r2SCAN+D3(BJ) run on monoclinic Al2 As3 Bi1 Ga2 in Pm, No. 6, +0.5% [100] uniaxial strain finished: calculated band gap = 0.00 eV